compound; symmetry; system; theory; result
PdPt3Si4; Pm; -; rSCAN; density of states within about 0.2 eV of the Fermi level 0.229 states/eV per atom
B6N5Sb; Amm2; -; r2SCAN+D3(BJ); density of states within about 0.4 eV of the Fermi level 0.126 states/eV per atom
SnSeS; -; sheet, +1.5% biaxial strain in its plane; DFT-LDA; "energy relative to the unstrained cell 5.316 meV/atom; mean in-plane stress, positive in tension 1.309 N/m"
TaNbC; P3m1; +2.4% uniaxial strain along [1-100]; PET-OMAD-S (machine-learned potential); volume 13.9 Å³ per atom